Q: What does RPBE on r²SCAN geometries give for vacancy-mediated migration of lanthanum in MoP (molybdenum phosphide) in #187 (on Mo's site, paired with a vacancy of Mo) (remark: not checked against measurements; a structure wasn't relaxed in its final electronic state)?
A: The solute–vacancy binding enthalpy at 0 K (positive when the pair is bound) is 0.52 eV.

Q: What does RPBE on r²SCAN geometries give for vacancy-mediated migration of antimony in NbB₂ (niobium diboride) in #191 (on Nb's site, paired with a vacancy of Nb) (remark: not checked against measurements)?
A: The solute–vacancy binding enthalpy at 0 K (positive when the pair is bound) is 0.42 eV.

Task: estimate the RPBE on r²SCAN geometries result for vacancy-mediated migration of molybdenum in IrAl in #221 (on Ir's site, paired with a vacancy of Ir) (remark: not checked against measurements; may not be converged with the cell's size; a structure wasn't relaxed in its final electronic state).
Answer: solute–vacancy binding enthalpy at 0 K (positive when the pair is bound) -0.32 eV

Task: estimate the optB86b-vdW on r²SCAN geometries result for Ga migration by the vacancy mechanism in MoC in P-6m2 (on Mo's site, paired with a vacancy of Mo) (remark: not checked against measurements; the host rearranges differently round the pair and the lone vacancy).
Answer: solute–vacancy binding enthalpy at 0 K (positive when the pair is bound) 0.76 eV

Q: What does optB86b-vdW on r²SCAN geometries give for vacancy-mediated migration of gold in NbSi₂ (niobium disilicide) in #180 (on Nb's site, paired with a vacancy of Nb) (remark: not checked against measurements)?
A: The solute–vacancy binding enthalpy at 0 K (positive when the pair is bound) is 0.29 eV.

Q: What does PBEsol on r²SCAN geometries give for vacancy-mediated migration of zirconium in MoN (molybdenum mononitride) in #62 (on Mo's site, paired with a vacancy of Mo, axes b < c < a) (remark: not checked against measurements; the perfect host can distort, which makes this less sure; a structure wasn't relaxed in its final electronic state)?
A: The solute–vacancy binding enthalpy at 0 K (positive when the pair is bound) is 0.47 eV.

Q: What does DFT-r2SCAN give for Cu migration by the vacancy mechanism in NiSi2 in Fm-3m (on Ni's site, paired with a vacancy of Ni) (remark: not checked against measurements)?
A: The solute–vacancy binding enthalpy at 0 K (positive when the pair is bound) is 0.12 eV.

Q: What does optB86b-vdW on r²SCAN geometries give for diffusion of the Pt_Ti-V_Ti complex in Ti₂CN in #141 (an ordered alloy) (remark: not checked against measurements)?
A: The solute–vacancy binding enthalpy at 0 K (positive when the pair is bound) is 0.49 eV.

Q: What does optB86b-vdW on r²SCAN geometries give for Sn migration by the vacancy mechanism in Mo3Si in Pm-3n (on Mo's site, paired with a vacancy of Mo) (remark: not checked against measurements)?
A: The solute–vacancy binding enthalpy at 0 K (positive when the pair is bound) is 1.62 eV.

Task: estimate the RPBE on r²SCAN geometries result for La migration by the vacancy mechanism in Nb2N in P-31m (on Nb's site, paired with a vacancy of Nb) (remark: not checked against measurements).
Answer: solute–vacancy binding enthalpy at 0 K (positive when the pair is bound) 0.96 eV

Task: estimate the RPBE on r²SCAN geometries result for vacancy-mediated migration of potassium in RuSi (ruthenium monosilicide) in #221 (on Si's site, paired with a vacancy of Si) (remark: not checked against measurements; may not be converged with the cell's size).
Answer: solute–vacancy binding enthalpy at 0 K (positive when the pair is bound) -0.34 eV

Q: What does DFT-r2SCAN give for vacancy-mediated migration of indium in NbAl₃ (niobium trialuminide) in #139 (on Al's site, paired with a vacancy of Al) (remark: not checked against measurements)?
A: The solute–vacancy binding enthalpy at 0 K (positive when the pair is bound) is 0.17 eV.

Task: estimate the RPBE on r²SCAN geometries result for Cr migration by the vacancy mechanism in TiB2 in P6/mmm (on Ti's site, paired with a vacancy of Ti) (remark: not checked against measurements; may not be converged with the cell's size).
Answer: solute–vacancy binding enthalpy at 0 K (positive when the pair is bound) 0.43 eV

Task: estimate the optB86b-vdW on r²SCAN geometries result for Sn migration by the vacancy mechanism in ZrSi2 in Cmcm (on Si's site, paired with a vacancy of Si, axes c < a < b) (remark: not checked against measurements).
Answer: solute–vacancy binding enthalpy at 0 K (positive when the pair is bound) 0.04 eV

Q: What does DFT-r2SCAN give for vacancy-mediated migration of cadmium in RhSi (rhodium silicide) in #62 (on Si's site, paired with a vacancy of Si, axes b < a < c) (remark: not checked against measurements)?
A: The solute–vacancy binding enthalpy at 0 K (positive when the pair is bound) is 0.51 eV.

Task: estimate the PBEsol on r²SCAN geometries result for vacancy-mediated migration of calcium in Ti₃SiC₂ (titanium silicon carbide) in #194 (on Si's site, paired with a vacancy of Si) (remark: not checked against measurements).
Answer: solute–vacancy binding enthalpy at 0 K (positive when the pair is bound) -0.08 eV

Task: estimate the RPBE on r²SCAN geometries result for vacancy-mediated migration of chromium in NbN (niobium nitride) in #187 (on Nb's site, paired with a vacancy of Nb) (remark: not checked against measurements).
Answer: solute–vacancy binding enthalpy at 0 K (positive when the pair is bound) -0.02 eV

Task: estimate the PBEsol on r²SCAN geometries result for vacancy-mediated migration of silver in Ni₂Al₃ in #164 (on Ni's site, paired with a vacancy of Ni) (remark: not checked against measurements).
Answer: solute–vacancy binding enthalpy at 0 K (positive when the pair is bound) 0.12 eV

Q: What does RPBE on r²SCAN geometries give for vacancy-mediated migration of tin in ZrC (zirconium carbide) in #225 (on C's site, paired with a vacancy of C) (remark: not checked against measurements)?
A: The solute–vacancy binding enthalpy at 0 K (positive when the pair is bound) is 0.17 eV.

Q: What does RPBE on r²SCAN geometries give for W migration by the vacancy mechanism in Ru2Al3 in I4/mmm (on Ru's site, paired with a vacancy of Ru) (remark: not checked against measurements)?
A: The solute–vacancy binding enthalpy at 0 K (positive when the pair is bound) is 0.24 eV.

Task: estimate the PBEsol on r²SCAN geometries result for vacancy-mediated migration of scandium in TiC (titanium carbide) in #225 (on Ti's site, paired with a vacancy of Ti) (remark: not checked against measurements).
Answer: solute–vacancy binding enthalpy at 0 K (positive when the pair is bound) 0.43 eV

Q: What does optB86b-vdW on r²SCAN geometries give for vacancy-mediated migration of scandium in W₂C (ditungsten carbide) in #162 (on W's site, paired with a vacancy of W) (remark: not checked against measurements)?
A: The solute–vacancy binding enthalpy at 0 K (positive when the pair is bound) is 0.06 eV.

Q: What does DFT-r2SCAN give for vacancy-mediated migration of gold in Mo₃Al in #223 (on Mo's site, paired with a vacancy of Mo) (remark: not checked against measurements)?
A: The solute–vacancy binding enthalpy at 0 K (positive when the pair is bound) is 1.41 eV.

Task: estimate the optB86b-vdW on r²SCAN geometries result for vacancy-mediated migration of yttrium in Pd₂Si (palladium silicide) in #189 (on Pd's site, paired with a vacancy of Pd) (remark: not checked against measurements).
Answer: solute–vacancy binding enthalpy at 0 K (positive when the pair is bound) 0.21 eV